Simulation summary

Within r²SCAN+rVV10, the FeNi3(110)/AgSbF6(110) interface (remark: this method failed a lab check: work of separation) is found to have a work of separation W_sep of 1.91 J m-2.
P4/mmm TiAl(110) on F-43m AlP(110) was studied in r²SCAN+rVV10 (remark: this method failed a lab check: work of separation), where its work of separation W_sep equals 1.79 J m-2.
Within r²SCAN+rVV10, the As(0001)/hexagonal Si3N4(0001) interface (remark: this method failed a lab check: work of separation) is found to have a work of separation W_sep of 0.93 J m-2.
the Co2Si(100)/hexagonal CdSe(11-20) interface was studied in r²SCAN+rVV10 (remark: this method failed a lab check: work of separation), where its work of separation W_sep equals 1.90 J m-2.
Within r²SCAN+rVV10, the TiSi(110)/InP(110) interface (remark: this method failed a lab check: work of separation) is found to have a work of separation W_sep of 1.65 J m-2.
Within r²SCAN+rVV10, the β-silicon nitride-type Si3N4(0001)/CuAu(101) interface (remark: this method failed its lab check) is found to have a work of separation W_sep of 1.15 J m-2, a work of adhesion Wad (at most 2γ_metal) of 1.15 J m-2 and a Young–Dupré contact angle of 101 degrees.
the Pb-terminated PbTiO3(100)/K(110) interface was studied in r²SCAN+rVV10 (remark: this method failed its lab check), where its work of separation W_sep equals 0.50 J m-2, its work of adhesion Wad (at most 2γ_metal) equals 0.26 J m-2 and its Young–Dupré contact angle equals 0 degrees.
Within r²SCAN+rVV10, the In6WO12(11-20)/NaRhO2(0001) interface is found to have a work of separation W_sep of 1.43 J m-2, a minimum distance across the interface d_min of 2.17 angstrom and an interfacial dipole energy of 1.69 eV.
the Cu2S(100)/AlSb(110) interface was studied in r²SCAN+rVV10, where its work of separation W_sep equals 0.64 J m-2, its minimum distance across the interface d_min equals 2.23 angstrom and its interfacial dipole energy equals 0.33 eV.
Cmcm HfGe2(021) on I-43d Th3Sb4(110) was studied in r²SCAN+rVV10 (remark: this method failed a lab check: work of separation), where its work of separation W_sep equals 1.54 J m-2.
the CoGa(110)/Cr5B3(101) interface was studied in r²SCAN+rVV10, where its work of separation W_sep equals 4.22 J m-2, its minimum distance across the interface d_min equals 1.95 angstrom and its work function of the film minus that of the substrate equals 0.15 eV.
the YbHg(110)/Pd7Se2(10-1) interface was studied in r²SCAN+rVV10, where its work of separation W_sep equals 2.89 J m-2, its minimum distance across the interface d_min equals 2.66 angstrom and its work function of the film minus that of the substrate equals -1.59 eV.